First-principles data

1. Al₃GaN₄ in I4̄2m, point defect Al_{Ga}⁰, relative to the pure elements, supercell of 40 atoms: HSE (remark: doubtful: it includes the strain energy of another functional's geometry) formation energy -1.84 eV
2. CoNi₃Pt₃(112̄0) surface in R3m, t_film = 6.6 Å: GGA-PBEsol mean NN distance 2.419 angstrom, vertical distance between the film's topmost and bottommost nuclei 5.333 angstrom, minimum nearest-neighbour distance 2.309 angstrom
3. Ir₃RhRu₂Zr₂ in Fmmm: r²SCAN enthalpy of formation -0.61 eV/atom
4. B₄FeTa(112̄0) surface in P6/mmm, t_film = 7.7 Å: r²SCAN (remark: doubtful: the cells may be in different spin or electronic states, so their differences needn't come from the stated change) E_surf 2.43 J/m2
5. Ba₂O₅Sc₂ in P4/mmm, point defect Ti_{Sc}, sublattice concentration 1/8: optB88-vdW+U (remark: doubtful) net magnetic moment of the simulation cell (spin only) 0.178 μ_B, max. atomic spin moment m_s 0.018 μ_B
6. L12 Fe3Ni in Pm-3m, (111) surface, 8.0 Å film: GGA-PBEsol mean NN distance 2.465 angstrom, vertical distance between the film's topmost and bottommost nuclei 6.246 angstrom, minimum nearest-neighbour distance 2.456 angstrom
7. Sc4BBi2 in I4/mmm: r²SCAN density of states within about 0.4 eV of the Fermi energy 0.592 states/eV per atom
8. MoNbW₄ in C2/m: LDA density of states within about 0.2 eV of the Fermi energy 0.419 states/eV per atom
9. Hf2Si in I4/mcm, Au substituting for Si, 1 in 8: mBEEF density of states within about 0.4 eV of the Fermi energy 0.599 states/eV per atom
10. Bi₃O₂SbSr₈ in Amm2: MACE-MPA-0 (machine-learned potential) incompressibility 40 GPa
11. Te₈V₉ in P1, point defect Nb_{V} (site 1 of 9), sublattice concentration 1/18: LDA (remark: doubtful: it includes the strain energy of another functional's geometry) substitutional energy -0.13 eV
12. BaCu2O4 in I41/a, Cl substituting for O, 1 in 16: GGA-PBEsol net magnetic moment of the simulation cell (spin only) 1 μ_B, max. atomic spin moment m_s 0.222 μ_B
13. Bi₂STe₂ in P1̄, point defect Te_{Bi}⁰ (6-fold site), relative to the pure elements, supercell of 30 atoms: HSE (remark: doubtful: it includes the strain energy of another functional's geometry) formation energy 1.04 eV
14. InRu₃Sc₂(100) surface in Cmmm, t_film = 6.6 Å: HSE (remark: doubtful: it includes the strain energy of another functional's geometry) E_surf 2.02 J/m2
15. F₆IrNaRb in P312, point defect Liᵢ⁰, periodic cell with 27 atoms: r²SCAN calculated max. energy gap near E_F 2.731 eV, calculated E_LUMO − E_HOMO 0.000 eV
16. AlN₂Ti₃ MAX phase, point defect Mn_{Ti} (6-fold site), sublattice concentration 1/24: r²SCAN unit-cell parameter a 2.987 angstrom, cell length c 18.47 angstrom, avg. dopant–NN distance (6 neighbors) 2.177 angstrom, per-atom volume change ΔV/V_0 0.350 %